crystal & system & theory & remark & electric quadrupole coupling constant C_Q of the O-17 nucleus [MHz] \\
\hline
non-crystalline InGaZnO₄ & O atom (bonded to 1 In and 3 Zn; 3.01 Å from the defect) at an O vacancy holding two H (charge +2; as one H on metal and a hydroxyl; the missing O was bonded to 3 In and 1 Ga; nearest metals In at 2.1 Å, In at 2.2 Å, Ga at 2.3 Å, In at 2.4 Å and Ga at 3.4 Å) & HSE06 on r²SCAN geometries & such values missed their lab check; a learned potential made the glass & 1.16 \\